First-principles data

optB88-vdW//rev-vdW-DF2 predicts that the dissociation of adsorbed CH3CCHCCH2 into adsorbed CH2CCHCCH2 and H on the Ni/Si-terminated NiSi(111) surface (remark: the same calculation in rev-vdW-DF2 missed its lab check) has an activation energy (E_a) relative to the adsorbed reactant state of 1.07 eV.
optB88-vdW//rev-vdW-DF2 predicts that the reaction Ru(C6H6)(chd)* → Ru(cyclo[CH2CHCHCHCHCH])(C6H6)* + H* on Ru(0001) (chd: 1,3-cyclohexadiene) (remark: the same calculation in rev-vdW-DF2 missed its lab check) has an activation energy (E_a) relative to the adsorbed reactant state of 1.15 eV and a saddle-point energy with respect to the gaseous reactant of -0.51 eV.
RPBE//rev-vdW-DF2 predicts that the reaction Cu(dmap)2* → Cu(CH3N(CH3)CH2C(CH3)O)(dmap)* + H* on Al-terminated θ-CuAl2(001) precovered with 1.6 dmap per nm² (1.83 nm² cell, dmap: 1-dimethylamino-2-propoxide) (remark: the layer rearranges into a higher form than its reference, and a lower one may exist) has an activation energy (E_a) relative to the adsorbed reactant state of 1.31 eV and a saddle-point energy with respect to the gaseous reactant of 0.28 eV.
RPBE//rev-vdW-DF2 gives the reaction CH3CH2OH* → CH2CH2OH* + H* on Mo(110) precovered with 5.3 Br per nm² (1.12 nm² cell) (remark: the layer rearranges into a higher form than its reference, and a lower one may exist) an activation energy (E_a) relative to the adsorbed reactant state of 1.46 eV and an E_a of the reverse step, with the products adsorbed apart as the reference of 0.91 eV.
RPBE//rev-vdW-DF2 gives the reaction SiI2* → SiI* + I* on Si-terminated tetragonal MoSi2(112) (remark: a pose with a barely broken bond is lower) an activation energy (E_a) relative to the adsorbed reactant state of 0.06 eV.
optB88-vdW//rev-vdW-DF2 predicts that the surface reaction COOH* → CO2* + H* on the Ni-terminated δ-Ni2Si(100) surface (axes b < a < c) (remark: the same calculation in rev-vdW-DF2 missed its lab check) has an activation energy (E_a) relative to the adsorbed reactant state of 1.23 eV.
optB88-vdW//rev-vdW-DF2 predicts that CH2CHCH2(ads) → CH2CCH2(ads) + H(ads) on the Ir(111) surface (remark: the same calculation in rev-vdW-DF2 missed its lab check) has an activation energy (E_a) relative to the adsorbed reactant state of 0.51 eV.
optB88-vdW//rev-vdW-DF2 predicts that the reaction Al(Me-amd)I2* → AlI2* + Me-amd* on Al/Sc-terminated Al3Sc(111) (Me-amd: N,N'-dimethylacetamidinate) (remark: the same calculation in rev-vdW-DF2 missed its lab check; an adsorbate has partly split; DFT didn't follow the whole path) has an activation energy (E_a) relative to the adsorbed reactant state of 0.89 eV.